| Crystal | Space group | System | Theory | Remark | Result | experiment |
|---|---|---|---|---|---|---|
| TaNbO5 | I4mm | - | GGA-PBEsol | doubtful: it includes the strain energy of another functional's geometry | E_form -2.59 eV per atom | - |
| Zn₄S₃O | Cm | (010)-plane biaxial strain: +2.4% | HSE06@PBE | - | calculated lowest direct bandgap 1.572 eV | - |
| rutile titanium dioxide | P4₂/mnm | - | DFT-LDA | doubtful | ε(0) 179.3 | static permittivity 100 (rutile, 298 K) |
| InSb | P63/mmc | - | revTPSS | - | E_form 0.04 eV per atom | InSb (F-43m): formation enthalpy -7.44 kcal/mol (298 K) |